With HSE06 (partly with r2SCAN force constants) + T-matrix and Boltzmann transport, we obtain for Cu on Ge's site in diamond-cubic Ge (Fd-3m) (charge -3, no free-carrier scattering, 1e20 defects/cm³) (remark: the same calculation in r2SCAN missed its lab check on dopants that give free carriers; from a small supercell, whose images affect the defect strongly) an average inverse phonon lifetime due to defects at 0.5 THz of 0.070 ns⁻¹, an average inverse phonon lifetime due to defects at 1 THz of 1.3 ns⁻¹, an average inverse phonon lifetime due to defects at 1.5 THz of 11 ns⁻¹, an average inverse phonon lifetime due to defects at 2 THz of 98 ns⁻¹, an average inverse phonon lifetime due to defects at 3 THz of 57 ns⁻¹ and an average inverse phonon lifetime due to defects at 4 THz of 14 ns⁻¹.
Calculations on Mo on C's site in 3C-SiC (F-43m) (charge +2, Mo relaxed off the site, no free-carrier scattering, 1e20 defects/cm³) with r2SCAN + T-matrix and Boltzmann transport (remark: this method missed its lab check on dopants that give free carriers; the defect's scattering is probably a little low) yield an average inverse phonon lifetime due to defects at 2 THz of 1.6 ns⁻¹, an average inverse phonon lifetime due to defects at 3 THz of 31 ns⁻¹, an average inverse phonon lifetime due to defects at 4 THz of 480 ns⁻¹, an average inverse phonon lifetime due to defects at 6 THz of 170 ns⁻¹, an average inverse phonon lifetime due to defects at 8 THz of 190 ns⁻¹ and an average inverse phonon lifetime due to defects at 12 THz of 150 ns⁻¹.
Calculations on a substitutional Ba impurity in diamond (C) (1 × 10²⁰ neutral defects per cubic centimeter) with r2SCAN + T-matrix and Boltzmann transport (remark: this method missed its lab check) yield an average inverse phonon lifetime due to defects at 4 THz of 20 ns⁻¹, an average inverse phonon lifetime due to defects at 6 THz of 480 ns⁻¹, an average inverse phonon lifetime due to defects at 8 THz of 260 ns⁻¹, an average inverse phonon lifetime due to defects at 12 THz of 74 ns⁻¹, an average inverse phonon lifetime due to defects at 16 THz of 150 ns⁻¹ and an average inverse phonon lifetime due to defects at 24 THz of 200 ns⁻¹.
Calculations on a Co atom occupying an Al lattice site in sapphire (Al2O3) (defect conc. 1E20/cm3, q = -1, 3 unpaired e⁻, excl. free-carrier scattering) with r2SCAN + T-matrix and Boltzmann transport (remark: this method missed its lab check on dopants that give free carriers; the defect's scattering is probably a little low; leaves out scattering by the defect's spin or reorientation) yield an average inverse phonon lifetime due to defects at 2 THz of 0.26 ns⁻¹, an average inverse phonon lifetime due to defects at 3 THz of 1.8 ns⁻¹, an average inverse phonon lifetime due to defects at 4 THz of 10 ns⁻¹, an average inverse phonon lifetime due to defects at 6 THz of 140 ns⁻¹, an average inverse phonon lifetime due to defects at 8 THz of 99 ns⁻¹ and an average inverse phonon lifetime due to defects at 12 THz of 110 ns⁻¹.